Calculated properties

| formula | space group | case | functional | result |
|---|---|---|---|---|
| 2H-YCuO2 | P63/mmc | temperature: 300 | r²SCAN+U | phonon thermal conductivity in the c direction at room temperature from the BTE with r2SCAN+U force constants 29.84 W m-1 K-1 |
| cubic Co17Al15 | Fm-3m | gap: HSE06 | Meep, on r²SCAN | mask's best-focus shift between two pitches 5.1 nm; contrast for dense lines and spaces on the mask 97.6 % |